Computed values

Ti2FeAl3 (P63/mmc)
functional: r²SCAN
net moment: 0.0 μB per atom

Fe1 Ge2 Sr1 (P2₁/m)
functional: r²SCAN
largest atomic moment: 2.70 μB
magnetisation: 0.00 T
size of the spin polarisation at Fermi level: 0.00 %
lead of parallel spins over the best other order: -43 meV per magnetic atom

Ga1 In3 Nb3 Pt4 Ta1 (P4̄2m)
functional: r2SCAN+rVV10
energy of formation: -0.6 eV per atom

Ni1 S6 Sc7 (R3̄), (32̄1̄2) surface plane
functional: r²SCAN
adsorption energy of whole NH3 in r2SCAN: -0.96 eV

YIr3B (Cm)
functional: GGA-PBEsol
volume: 15 Å³ per atom

Al24ZrGe4TcO48 (P2)
functional: r²SCAN
density: 3.99 g/cm³
energy above competing phases: 36 meV/atom
cohesive energy: 6.21 eV/atom

BiSc2SbO6 (R3)
functional: HSE
calculated least direct gap: 4.40 eV

O8 Te3 Zr1 (Ia3̄)
functional: HSE
calculated least direct gap: 5.08 eV
calculated band gap with spin-orbit coupling: 4.92 eV